Calculated properties

SiS2 (I-42d), at 6 GPa by GGA-PBEsol → calculated band gap 1.98 eV
Li3GaN2 (No. 206), biaxially strained by -3% in the (110) plane, cell otherwise fixed by r²SCAN → static dielectric constant 9.8